First-principles data

## barium and tantalum co-doped o-Hf0.5Zr0.5O2 (Pbcn), dopant contents 6.25% Ba and 12.5% Ta of cation sites, cell and ions relaxed to zero stress, single Hf13Zr13Ta4Ba2O64 SQS cell
r2SCAN+rVV10 results
average Bader charge of Ta: 3.04 e
average Bader charge of Hf: 2.73 e
average Bader charge of Zr: 2.69 e
average Bader charge of Ba: 1.57 e
average Bader charge of O: -1.34 e